Computed values

Crystal	Case	Functional	Remark	E_vac − E_CBM [eV]
GeO	nanosheet	hybrid DFT (HSE06)	-	3.0
Bi2S3	sheet, +2% biaxial strain in its plane	DFT-LDA	-	4.8
WS2	nanosheet	DFT-LDA	-	4.0
PbSnNF	nanosheet, biaxial strain ε∥ = -1.2%	DFT (PBE)	-	4.9
PbS	nanosheet, fixed PbSe cell	LAK	-	2.8
GeBi2Te4	sheet, on the lattice of MnBi2Te4	DFT (PBEsol)	-	4.1
W2Mo2S5Se3	nanosheet, uniaxial strain εyy = +1.2%, y in-plane and ⊥ shortest lattice vector	optB88-vdW	doubtful	3.8
Ga2SeS	nanosheet	DFT (PBEsol)	doubtful	3.9
CrSBr	sheet, -1.2% uniaxial strain in its plane, at right angles to a shortest lattice vector	MS2	-	4.9
SnSiSSe3	nanosheet, biaxial strain ε∥ = +2.4%	DFT (PBEsol)	doubtful	5.9
GeCrTe3	nanosheet, biaxial strain ε∥ = +4%	DFT (r2SCAN)	-	4.7
GeS	nanosheet, uniaxial strain εyy = +0.8%, y in-plane and ⊥ shortest lattice vector	DFT (PBEsol)	-	3.4